[r2SCAN on HSE06 geometries] alpha-quartz SiO2, Au(i), charge 0, spin 1/2, about C1 symmetry, nucleus: O with 2 Si at 1.62 to 1.70 Å, 2.58 Å from the atom with the most spin (remark: this charge is never the stable one): CQ(¹⁷O) = -4.55 MHz, net spin within the atom's Voronoi cell = 0.153 electrons